First-principles data

Task: estimate the rev-vdW-DF2 result for the dissociation of adsorbed Ni(CH$_2$CHCH$_2$)$_2$ into adsorbed Ni(CH$_2$CHCH$_2$)(CH$_2$CHCH) and H on CH$_3$-precovered Al/Ni-terminated NiAl(110) (6.4 CH$_3$/nm²) (0.94 nm² surface supercell) (remark: this method missed its lab check on clean surfaces' barriers; the barrier may be far too high, as the path may not begin at the reactant's lowest pose).
Answer: E$_a$ from the adsorbed reactant 1.21 eV and transition-state energy referenced to the vapor-phase reactant 0.62 eV

Task: estimate the RPBE//rev-vdW-DF2 result for HCHO* dissociation to CH$_2$* + O* on Cl/Mo(110) with 8.9 Cl atoms/nm² (1.12 nm² surface supercell) (remark: the layer rearranges into a higher form than its reference, and a lower one may exist; the reactant is unbound in this method, so this means little).
Answer: E$_a$ from the adsorbed reactant 0.61 eV